With DFT (PBEsol), we obtain for Tm3Ru2Ge3 (space group Cmcm) a bulk modulus K of 120 GPa. Calculations on SrAu8Bi3 (space group R3m) with r2SCAN+rVV10 yield a bulk modulus K of 104 GPa. Calculations on Ca3In2O6 (space group Pbam, No. 55) with r2SCAN meta-GGA yield a bulk modulus K of 128 GPa. Calculations on SrCu(PO4)F (space group P2_12_12_1, No. 19) with r2SCAN+U yield a bulk modulus K of 89 GPa.